Computed values

Crystal & Space group & Case & Functional & Remark & Result \\
\hline
Ru-Cu-Al compound Ru$_3$Cu$_2$Al$_5$ & P2/m, no. 10 & - & GGA-PBEsol & without LO-TO splitting & highest zone-center phonon frequency 413 cm⁻¹ \\
BaSrPt2O6 & Amm2 & - & r²SCAN & - & lowest optical phonon at the zone centre (negative if imaginary) 89.21 cm⁻¹ \\
ZrSeS & Cm, no. 8 & - & SCAN+rVV10 & - & energy of mixing from ZrS2 and ZrSe2 in the P63mc structure 3.693 meV/atom \\
BaMgSe$_2$ (barium magnesium selenide) & P6$_3$/mmc, no. 194 & - & GGA-PBEsol & - & hole mass (harmonic mean over directions) 0.324 m_e; shear modulus (Hill average) 23.87 GPa; Young's modulus (Hill average) 61.61 GPa; elastic constant C11 73.70 GPa; elastic constant C12 36.38 GPa \\
TiZrHf$_2$S$_4$Se$_4$ & C2/m, no. 12 & - & HSE06+D3(BJ) & - & volume 21.8 Å³ per atom \\
GaInAg$_2$TeSe$_3$ & P1, no. 1 & - & r2SCAN-L & - & energy of mixing from Ag2In2TeSe3 and Ag2Ga2TeSe3 in the C2 structure 1.017 meV/atom \\
Cu-Au-In compound CuAu$_3$In$_8$ & Pm$\bar{3}$m, no. 221 & - & rMS-RPBEl & - & formation energy -0.23 eV per atom \\
Na$_2$PbCdCl$_6$ (sodium lead cadmium chloride) & R3, no. 146 & +1.5% uniaxial deformation along [1$\bar{1}$00] & HSE & - & computed band gap 4.56 eV \\
Hf$_3$SnC (hafnium tin carbide) & Pm$\bar{3}$m, no. 221 & - & DFT-LDA & - & density of states within about 0.2 eV of the Fermi level 0.742 states/eV per atom \\
In4Sb3Bi & Amm2 & - & SOGGA & - & computed band gap 0.00 eV \\
Na4Hg4TeSe3 & Cm & - & r2SCAN+rVV10 & - & volume 28.1 Å³ per atom \\
Mo-W-Al compound MoWAl & I4mm, no. 107 & - & GGA-PBEsol & - & elastic Debye temperature 398.1 K \\
ordered BaS$_{0.5}$Te$_{0.5}$ & P4/mmm, no. 123 & - & MS2 & - & volume 38.4 Å³ per atom \\
MgLi$_2$TiSe$_4$ (magnesium lithium titanium selenide) & I$\bar{4}$, no. 82 & - & PET-MAD-S 1.6 (machine-learned potential) & - & bulk modulus 33 GPa \\
In$_2$CuPSe$_2$ & I$\bar{4}$m2, no. 119 & under 4 GPa & GW (G₀W₀@HSE06) & - & computed smallest direct gap 0.735 eV \\
Ca$_3$SeC$_3$ & Cmmm, no. 65 & - & HSE & - & formation energy -0.63 eV per atom \\
TiSe$_2$Cl$_2$ & P$\bar{1}$, no. 2 & - & r2SCAN+D3(BJ) & - & computed band gap 0.96 eV \\
Sc2GaAl3N6 & P3m1 & - & GGA-PBEsol & - & elastic constant C13 89.91 GPa; elastic constant C33 532.9 GPa; elastic constant C44 137.1 GPa; Poisson's ratio (Hill average) 0.225; longitudinal speed of sound in a polycrystal 9.706 km/s; transverse speed of sound in a polycrystal 5.780 km/s \\
NbNi & P4/mmm & - & r²SCAN & - & volume 14.0 Å³ per atom \\
Ta-Pd-Ni compound TaPd$_2$Ni & P4/mmm, no. 123 & (001) plane strained biaxially by -1.2% & HSE03 & - & volume 14.1 Å³ per atom \\
GaAlPSb & Pmm2 & - & r²SCAN & - & bulk modulus 69 GPa \\
SrSbH & P2$_1$/m, no. 11 & - & HSE & - & computed band gap 0.62 eV \\
Na$_3$K$_3$O$_2$S & Cm, no. 8 & - & r²SCAN & doubtful & hole mass (harmonic mean over directions) 7.088 m_e \\
YGa4AlN6 & P3m1 & - & r²SCAN & without LO-TO splitting & highest zone-center phonon frequency 781 cm⁻¹ \\